| crystal | space group | system | method | substitutional energy [eV] |
|---|---|---|---|---|
| tetragonal beryllium silver tin sulfide (BeAg2SnS4) | I-4, no. 82 | substitutional vanadium impurity at the tin site, 1 out of 4 | r2SCAN | -1.20 |